According to DD-RSH-CAM, monoclinic C12H12S4 [P2_1/c] (at 6 GPa) has a computed minimum vertical band gap of 2.377 eV. At the HSE06 hybrid DFT level, orthorhombic Na2ZnBr4 [Cmmm] (biaxial ε_∥ = +1%, (001) plane) shows a computed minimum vertical band gap of 4.480 eV, a ΔE vs. the undeformed cell of 0.238 meV/atom and an avg. in-plane stress (+ = tension) of 0.295 GPa. At the rev-vdW-DF2 level, Ca2Al2Se3Te2 [P-3m1] shows a computed minimum vertical band gap of 1.649 eV. According to HSE06 hybrid DFT, tetragonal Pb3Hg2S3Te2 [I-4m2] has a computed minimum vertical band gap of 1.491 eV. At the r2SCAN meta-GGA level, rhombohedral HgCd4S2Te3 [R3m] (fixed HgZn4S2Te3 cell) (remark: doubtful: the gap is so narrow that the bands may be crossed or inverted) shows a computed minimum vertical band gap of 0.093 eV. According to HSE06+D3(BJ), monoclinic BiAsSb2S3Te3 [Pm] (fixed ScBiSb2S3Te3 cell) has a computed minimum vertical band gap of 0.276 eV and a median ħω of optical transitions of 2.503 eV. According to RS-DDH, triclinic C16H10ZnN4O2 [P-1] (+1.2% uniaxial strain parallel to [100]) has a computed minimum vertical band gap of 4.651 eV. According to HSE12s, cubic tin dioxide [Fd-3m] has a computed minimum vertical band gap of 4.060 eV. As measured, SnO2 (tetragonal, P42/mnm) has a band gap of 3.6 eV.